{"formula": "MgY2Se4", "sg": "I-4", "xc": "DFT-HSE06", "E_form [eV atom⁻¹]": -1.7}